DFT results

Ni$_4$Ir (I4/mmm) was studied in r²SCAN+rVV10, where its net magnetic moment equals 0.7 μB per atom.
SnIrCoMg (F$\bar{4}$3m) (+3% biaxial strain in the (110) plane) was studied in vdW-DF-cx, where its net magnetic moment equals 0.1 μB per atom.
MnMgSe$_2$ (P$\bar{4}$m2) (+2% biaxial strain in the (001) plane) was studied in PBEsol+SOC, where its net magnetic moment equals 1.2 μB per atom.
C6H6Cl6FeO9Ru2 (P-1) was studied in r²SCAN+SOC, where its net magnetic moment equals 0.1 μB per atom.
Within HSE06, Pd$_6$MnHf (P4/mmm) is found to have a net magnetic moment of 0.6 μB per atom.
Within r2SCAN, CMn₂ (C2/m) (90° spin spiral) is found to have a net magnetic moment of 0.0 μB per atom.
Within PBE+U, Co$_3$K$_2$RbF$_9$ (P1) is found to have a net magnetic moment of 0.4 μB per atom.
Within PBEsol+U, PdTbC$_2$ (Amm2) is found to have a net magnetic moment of 1.5 μB per atom.